Compound; Symmetry; Theory; Lattice contribution to the thermal conductivity at 300 K, maximized over direction (Boltzmann equation, r2SCAN functional) [W m⁻¹ K⁻¹]
Sn2ZnCdCu4S8; P-42m, no. 111; DFT (r2SCAN); 7.42